{"formula": "gaseous IrI(CO)3", "case": "name: tricarbonyliodoiridium", "xc": "r2SCAN-D4//ωB97X-D3(BJ)", "remark": "not checked against measurements; probably a little low, as the bonds to iodine come out too short", "vertical electron affinity (VEA) [eV]": 1.58, "anion vertical electron detachment energy (VEDE) [eV]": 2.39}
{"formula": "gaseous VOCl2", "case": "name: dichlorooxovanadium", "xc": "ωB97M-V//ωB97X-D3(BJ)", "remark": "not checked against measurements", "vertical electron affinity (VEA) [eV]": 2.61, "electron affinity (adiabatic) [eV]": 2.99, "anion vertical electron detachment energy (VEDE) [eV]": 3.36}
{"formula": "gaseous W(PH3)", "case": "name: (phosphine)tungsten", "xc": "B2GP-PLYP-D3(BJ)//ωB97X-D3(BJ)", "remark": "not checked against measurements; a ground state's spin is unsure; the neutral has a lower form", "vertical electron affinity (VEA) [eV]": 0.25, "adiabatic electron affinity including structural rearrangement of the anion [eV]": 2.09}
{"formula": "gaseous AlFBr2", "case": "name: dibromofluoroaluminium", "xc": "CCSD(T)//ωB97X-D3(BJ)", "remark": "not checked against measurements", "vertical electron affinity (VEA) [eV]": 0.23, "electron affinity (adiabatic) [eV]": 1.35, "anion vertical electron detachment energy (VEDE) [eV]": 2.57}